Ta2Nb2CN (P3m1); WC; density of states within about 0.2 eV of the Fermi energy: 0.397 states/eV per atom
rhombohedral Hf$_{6}$CSb (#148); r2SCAN; density of states within about 0.2 eV of the Fermi energy: 0.421 states/eV per atom
orthorhombic Ti$_{4}$CN (#65), using the Hf$_{4}$CN cell parameters; LAK; density of states within about 0.2 eV of the Fermi energy: 0.650 states/eV per atom
YPtMn (Pmma), on the lattice of YNiMn; PBEsol+SOC; density of states within about 0.2 eV of the Fermi energy: 0.748 states/eV per atom
orthorhombic ZrRhPdPt (#47); OFR2; density of states within about 0.2 eV of the Fermi energy: 0.747 states/eV per atom; ⟨v$_{F}$⟩: 3.374 10⁵ m/s
rhombohedral Sn$_{6}$NO (#148), using the V$_{6}$NO cell parameters; PBEsol; density of states within about 0.2 eV of the Fermi energy: 0.482 states/eV per atom
YPt2Si (P63/mmc); LDA; density of states within about 0.2 eV of the Fermi energy: 0.428 states/eV per atom
cubic PdAl$_{2}$ (#225); LDA; density of states within about 0.2 eV of the Fermi energy: 0.380 states/eV per atom; ⟨v$_{F}$⟩: 10.63 10⁵ m/s
tetragonal ZrMoSi (#139); PBEsol; density of states within about 0.2 eV of the Fermi energy: 0.555 states/eV per atom; isotropic shear modulus μ (Hill approximation): 49.99 GPa; Young's modulus E in the Hill approximation: 137.1 GPa; energy relative to the Pnma phase: 81.00 meV/atom; Voigt-Reuss-Hill Poisson ratio ν$_{VRH}$: 0.372
Pd3Pb (Pm-3m); WC; density of states within about 0.2 eV of the Fermi energy: 0.339 states/eV per atom; ⟨v$_{F}$⟩: 2.111 10⁵ m/s
tetragonal IrCoSi (#129); r2SCAN; density of states within about 0.2 eV of the Fermi energy: 0.993 states/eV per atom; isotropic shear modulus μ (Hill approximation): 99.62 GPa; Young's modulus E in the Hill approximation: 266.6 GPa; C$_{11}$: 380.1 GPa; C$_{12}$: 212.8 GPa; C$_{13}$: 196.0 GPa
tetragonal EuNiSn$_{3}$ (#107); MGGAC; density of states within about 0.2 eV of the Fermi energy: 0.408 states/eV per atom; spin polarization near E$_{F}$: 24.88 %; largest local magnetic moment (spin contribution): 6.562 μ_B